Computed values

DFT-PBEsol run on W [Im-3m, cubic], ordered alloy with S on 1 of 16 W sites, neutral W15S supercell, space group P4mm finished: lattice constant a_avg expressed for the parent unit cell = 3.149 angstrom, ⟨b⟩ of the host's cell = 3.148 angstrom, average lattice parameter c referred to the host unit cell = 3.148 angstrom
DFT-PBEsol run on Mo [Im-3m], ordered alloy with Pb on 1 of 16 Mo sites, neutral Mo15Pb cell of symmetry Pm-3m finished: lattice constant a_avg expressed for the parent unit cell = 3.158 angstrom